Task: estimate the PET-OMat-S (machine-learned potential) result for Hg3S2Te (No. 156) (cell parameters taken from Cd3S2Te).
Answer: shear modulus (Hill average) 11.55 GPa, Young's modulus (Hill average) 32.04 GPa, elastic constant C11 66.96 GPa, elastic constant C12 35.83 GPa, elastic constant C13 35.05 GPa and elastic constant C33 79.60 GPa

Q: What does PET-OMAD-S+D3(BJ) (machine-learned potential) give for ordered YAl0.5In0.5N2 (No. 8)?
A: The shear modulus (Hill average) is 97.89 GPa, the Young's modulus (Hill average) is 239.6 GPa, the Poisson's ratio (Hill average) is 0.224, the longitudinal speed of sound in a polycrystal is 6.555 km/s, the transverse speed of sound in a polycrystal is 3.911 km/s and the elastic Debye temperature is 560.1 K.

Q: What does optB88-vdW give for ZrPdSn intermetallic (No. 216)?
A: The shear modulus (Hill average) is 52.63 GPa, the Young's modulus (Hill average) is 137.0 GPa, the elastic constant C11 is 174.2 GPa, the elastic constant C12 is 85.38 GPa and the elastic constant C44 is 58.98 GPa.

Q: What does PET-OMat-S (machine-learned potential) give for hafnium tantalum carbide (HfTa3C4) (No. 221) (cell parameters taken from Ta3NbC4)?
A: The shear modulus (Hill average) is 193.4 GPa, the Young's modulus (Hill average) is 482.0 GPa, the elastic constant C11 is 681.0 GPa, the elastic constant C12 is 134.8 GPa, the elastic constant C44 is 153.0 GPa and the Poisson's ratio (Hill average) is 0.246.

Q: What does GFN1-xTB (tight binding) give for hcp Pd?
A: The shear modulus (Hill average) is 9.94 GPa, the Young's modulus (Hill average) is 29.17 GPa, the elastic constant C11 is 166.1 GPa, the elastic constant C12 is 162.9 GPa, the elastic constant C13 is 124.3 GPa and the elastic constant C33 is 197.0 GPa.
As measured, Pd (fcc, Fm-3m) has a shear modulus of 43.6 GPa (298 K, annealed) and a Young's modulus of 117 GPa.

Q: What does PBEsol give for Ca2GeO4 (No. 14)?
A: The shear modulus (Hill average) is 34.80 GPa, the Young's modulus (Hill average) is 90.26 GPa, the Poisson's ratio (Hill average) is 0.297, the longitudinal speed of sound in a polycrystal is 5.754 km/s and the transverse speed of sound in a polycrystal is 3.092 km/s.

Q: What does PET-OMat-S (machine-learned potential) give for ordered Rb0.5Li0.5TaO3 (No. 225) (pressure: 2.5 GPa)?
A: The shear modulus (Hill average) is 119.3 GPa, the Young's modulus (Hill average) is 298.6 GPa, the elastic constant C11 is 437.9 GPa, the elastic constant C12 is 80.89 GPa, the elastic constant C44 is 90.67 GPa and the Poisson's ratio (Hill average) is 0.251.

Task: estimate the PET-MAD-S 1.6 (machine-learned potential) result for hafnium tantalum carbide (HfTa2C3) (No. 65).
Answer: shear modulus (Hill average) 151.6 GPa, Young's modulus (Hill average) 377.4 GPa, highest zone-centre vibration of the computed cell 628.0 cm⁻¹ and energy relative to the I4/mmm order 3.050 meV/atom